Computed values

bilayer of GaSe-type GaInS2 (S-Ga-In-S from the bottom) midway between AbbA BccB and AbbA CaaC stacking, anion positions in capital letters, lowest atomic plane first / rev-vdW-DF2 (remark: not checked against measurements) / energy difference ΔE from the AbbA BccB stacking order 17.82 meV per unit cell / d$_{int}$ (distance between the layers' facing atomic planes) 3.150 Å / dipole potential step (upper vacuum relative to lower vacuum) -631.0 mV
reaction Si(OH)$_{3}$-OTi(OH)$_{3}$ + H2O (aqueous Si–O cleavage, Ti silicate cluster model), microsolvated by 3 additional waters, in pure water, associative channel / LC-ωPBE-D3(BJ)/SMD//B3LYP-D4 (remark: this method missed its lab check; includes the metal's uptake of water; the metal may hold too few waters; forms with a further bridge, which can be much lower, were left out) / Gibbs free energy of association of the separated reactants into the reactant complex at 25 °C -1.5 kJ mol⁻¹ / ΔG$_{IM}$ relative to the sum of the isolated reactants (adduct intermediate, T = 25 °C) 44.6 kJ mol⁻¹ / G$_{rel}$(TS2) at 25 °C (Si–O bond rupture, isolated reactants = 0) 59.0 kJ mol⁻¹ / G(product complex) − G(separated reactants) at 25 °C 18.3 kJ mol⁻¹
trimolybdenum silicide (Pm$\bar{3}$n), dissolved Cu, chemical-potential range limited by precipitation of the pure elements or by vacancies forming spontaneously, without other compounds as competing phases / optB86b-vdW on r2SCAN geometries (remark: the same calculation in r2SCAN missed its lab check; this route is in doubt) / activation energy for Mo-vacancy-mediated diffusion at equilibrium under Mo-rich conditions, referenced to the most stable site 5.47 eV / activation energy for Mo-vacancy-mediated diffusion at equilibrium under Si-rich conditions, referenced to the most stable site 3.43 eV
SiH$_{2}$Cl$_{2}$* → SiHCl$_{2}$* + H* on TaSi$_{2}$(10$\bar{1}$2), Si-terminated, 3.9 N(CH$_{3}$)$_{2}$ nm⁻² precoverage, in-plane cell area 1.53 nm² / RPBE//rev-vdW-DF2 (remark: an adsorbed state may be short-lived; it may split as it lands; the layer rearranges into a higher form than its reference, and a lower one may exist; getting through the layer probably has a higher barrier; the reactant is unbound in this method, so this means little) / activation energy from the adsorbed reactant 1.02 eV
germanium-I, defect pair of an As substitutional and a single vacancy, spin magnetic moments of 1 and 0 μB in charge states -2 and -3, respectively / HISS (remark: the carrier changes its orbital on the way; such barriers missed their lab check, and real ones can be far lower) / classical activation energy for electron capture at charge -2, from the CC diagram 0.03 eV / Marcus electron-capture barrier, q = -2 0.04 eV / Marcus hole-capture barrier, q = -3 1.02 eV
bare Al(111), band of the skeletal bend at N bonded to two Al and two C (mixed with the symmetric Al-N stretch of N bonded to two Al and two C; one mode per cell) at the reacting site before the step SiMe3* → SiMe2* + Me* (earlier: SiMe3(NMe2) dissociates at its bond to NMe2), 1.1 nm² cell / r2SCAN+rVV10 / contribution of the assigned motion to the band 29 %
ordinary Si–O bond near the interface between the SiO$_{2}$ film and the polar surfaces of 4H-SiC (model no. 4), 1.4 Å into the amorphous SiO2 from interface 1, the Si face, (0001), of 4H-SiC against SiO2, total charge 0, reaction: Si-O + H2 → Si-H + H-O / HISS (remark: one path at one site in one model; not checked against measurements) / forward energy barrier 2.46 eV / barrier height for the reverse reaction 1.04 eV / energy of reaction (final minus initial state) 1.41 eV
Si(100)-(2×1) with a monolayer of hydrogen (one H on every dimerized Si), reaction Si-H* + Pt(acac)2 → Si-Pt(acac)* + Hacac (ligand exchange on a hydrogen-ended surface), in-plane supercell area of 1.18 nm² / HSE06-D3(BJ)//r2SCAN+rVV10 (remark: not checked against measurements; a higher saddle may lie on the way; crowded by its periodic images) / activation energy E$_{a}$ measured from the adsorbed state 1.23 eV / relative energy of the TS (separated reactants = 0) 0.26 eV / E$_{a}$,rev from an intermediate 1.49 eV / largest energy rise from any state to any later state along the reaction coordinate, including product desorption 1.23 eV
a-InGaZnO (In:Ga:Zn = 1:4:1), Ga atom (bonded to 5 O; to 4 O without the defect; 3.12 Å from the defect) at an O vacancy holding one H (charge +1; as H on metal; the missing O was bonded to 2 Ga and 1 Zn; nearest metals Zn at 1.6 Å, Ga at 1.7 Å, Ga at 3.1 Å, Ga at 3.1 Å and Ga at 3.3 Å) / r2SCAN (remark: such values missed their lab check; a learned potential made the glass) / ⁷¹Ga C_Q -11.2 MHz / electric field gradient asymmetry parameter 0.79
amorphous In-Zn oxide (In:Zn = 5:1), O atom (bonded to 4 In; 3.35 Å from the defect) at interstitial H (charge -1; as H on metal; nearest metals In at 1.8 Å, In at 1.9 Å, In at 3.0 Å, In at 3.5 Å and Zn at 3.6 Å) / LAK on r2SCAN geometries (remark: such values missed their lab check; a learned potential made the glass; usually not the lowest form at this charge) / nuclear quadrupole coupling constant C_Q of ¹⁷O 1.08 MHz
gaseous LiC4F9O, the monomer of Li4(C4F9O)4 (C4F9O has SMILES [O-]C(C(F)(F)F)(C(F)(F)F)C(F)(F)F), from the crystal with space group P21/c, 4 formula units per primitive cell / rev-vdW-DF2 / μ 6.74 D
alpha-molybdenum ditelluride, Mn at an interstitial site / HSE06 (remark: a lower state may be missing; this method missed its lab check) / max. stable charge state q 1 e / lower limit of the stable charge states -1 e
amorphous Ga-Zn oxide (Ga:Zn = 5:1), O atom (bonded to 2 Ga and 1 Zn; 2.71 Å from the defect) at an O vacancy holding one H (charge +1; as H on metal; the missing O was bonded to 3 Ga; nearest metals Ga at 1.6 Å, Ga at 1.9 Å, Ga at 2.3 Å, Ga at 3.2 Å and Ga at 3.6 Å) / r2SCAN (remark: such values missed their lab check; a learned potential made the glass; includes a lasting rearrangement of the glass) / nuclear quadrupole coupling constant C_Q of ¹⁷O 6.11 MHz / electric field gradient asymmetry parameter 0.16
the reaction N2O* → NO* + N* on Ru(0001) precovered with 5.9 Cl per nm², 1.02 nm² cell / RPBE//rev-vdW-DF2 (remark: not checked against measurements) / reaction energy relative to isolated adsorbed species, without coadsorbate interactions -1.67 eV
O(2×1)/W(110) with threefold-hollow adsorption at θ_O = 0.5, C atom (in C5MoO5; bonded to O and Mo; one of 5 alike) of reacted Mo(CO)6 (split into C5MoO5 (on O) and CO (on W)), adsorbed at an areal density of 0.88/nm² / PBEsol ΔSCF on r2SCAN+rVV10 geometries (remark: not checked against measurements; other products may be lower) / C 1s core-level shift (work function of the adsorbate-free surface added) with respect to C bound to O and Mo in gaseous molybdenum hexacarbonyl -2.14 eV
Ge dangling bond (backed by two Si and one Ge) with added OH near the interface of SiO2 on relaxed Si0.5Ge0.5(001), in the Si$_{0.5}$Ge$_{0.5}$, 0.9 Å away from interface 1 / HISS (remark: one site in one model; shallow levels aren't counted; a lower structure may be missing) / stable charge state q for E$_{F}$ anywhere in the Si$_{0.5}$Ge$_{0.5}$ band gap 0.00 e
antipolar orthorhombic (Pbca) Hf$_{0.5}$Zr$_{0.5}$O$_{2}$ doped with 3.12 cat.% Mg, charge-compensated by oxygen vacancies on 1.56% of the O sites, in-plane cell vectors of the polar phase's (001) plane scaled by +1% biaxial strain, own orientation of lowest energy, one special quasi-random Zr$_{16}$Hf$_{15}$MgO$_{63}$ cell / r2SCAN (remark: not checked against measurements) / shortest edge length of the pseudo-cubic unit cell 4.994 Å / middle pseudocubic lattice parameter 5.100 Å / maximum pseudocubic lattice parameter 5.310 Å
Ir(C2H4)2(acac) adsorbed on Ir(211) precovered with 1.6 acac per nm², 1.82 nm² cell, acac: acetylacetonate / rev-vdW-DF2 (remark: the layer has a lower arrangement that the search missed; the search may have missed a lower arrangement of the layer) / minimum Ir-Ir bond length between adsorbate and surface 2.67 Å / longest intra-adsorbate Ir-C bond length 2.19 Å / largest C-C bond length inside the adsorbate 1.51 Å / longest intra-adsorbate Ir-O bond length 2.16 Å / longest intra-adsorbate C-O bond length 1.29 Å
gaseous BMe(NEt2), name: (diethylamido)(methyl)boron / binary-encounter-Bethe (BEB) theory on G0W0 levels//ωB97X-D3(BJ) (remark: not checked against measurements) / total electron-impact ionization cross section at 50 eV 18.6 Å² / total electron-impact ionization cross section at 70 eV 19.5 Å² / total electron-impact ionization cross section at 100 eV 18.9 Å² / total electron-impact ionization cross section at 200 eV 14.8 Å² / total electron-impact ionization cross section at 500 eV 8.60 Å² / total electron-impact ionization cross section at 1000 eV 5.19 Å²
interstitial O in the near-interface region of the SiO$_{2}$/GaN(1$\bar{1}$00) system, 5.4 Å into the GaN from interface 1, bonded to 4 Ga at charge +2, bonded to 1 Ga + 1 N at charge 0, Fermi level at the VBM of GaN, against O2 molecules / HSE06 (remark: one site in one model; includes a wider rearrangement of the stack; the defect moves or rebonds away from this site; not checked against measurements) / formation energy (q = +2) -1.04 eV / formation energy (q = +1) 0.17 eV
gaseous IrI2, name: iridium diiodide / G0W0@ωB97X-D3(BJ)//ωB97X-D3(BJ) (remark: not checked against measurements) / binding energy of occupied level 13, counted from the highest, with levels of like energy grouped 13.8 eV / binding energy of occupied level 14, counted from the highest, with levels of like energy grouped 20.9 eV / binding energy of occupied level 15, counted from the highest, with levels of like energy grouped 21.4 eV / binding energy of occupied level 16, counted from the highest, with levels of like energy grouped 21.8 eV
a shorted capacitor of wurtzite Al0.86B0.14N (0001) between W-ended WN(0001) electrodes, 8 cation planes thick, ordered alloy with zigzag chains of the rarer cation, NiAs-type WN strained to fit the film, single domain, at the interface that the polarization points toward / r2SCAN+rVV10 (remark: not checked against measurements; the electrode is strained by up to 5.5%; an interface reacted) / interfacial separation (outermost film cations to first electrode plane) 2.61 Å / buckling of the interfacial electrode plane 1.21 Å / Q$_{Bader}$/A of the electrode's nearer half -4.00 e/nm² / average Bader charge of the film's outermost N atoms -2.34 e / maximum height of the film's N atoms above its outermost cation plane -0.37 Å
fluorinated monoclinic HfO2(001), with 7.6 bridging F per nm², F atom (in F3Si; bonded to Si; one of 2 alike) of reacted SiF4 (split into F3Si (on Hf and O) and F (on Hf)), coverage 0.95 per nm² / HSE06 ΔSCF on r2SCAN+rVV10 geometries (remark: not checked against measurements; one of several forms of this termination; the surface is metastable, as it has a lower form; other products may be lower) / F 1s binding energy shift relative to F bonded to Si in gas-phase SiF$_{4}$ -1.29 eV
gaseous Sb(OEt), name: ethoxoantimony / binary-encounter-Bethe (BEB) theory on G0W0 levels//ωB97X-D3(BJ) (remark: not checked against measurements) / total electron-impact ionization cross section at 8 eV 0.0106 Å² / total electron-impact ionization cross section at 10 eV 0.576 Å² / total electron-impact ionization cross section at 12 eV 1.36 Å² / total electron-impact ionization cross section at 15 eV 2.81 Å² / total electron-impact ionization cross section at 20 eV 5.58 Å² / total electron-impact ionization cross section at 30 eV 9.33 Å²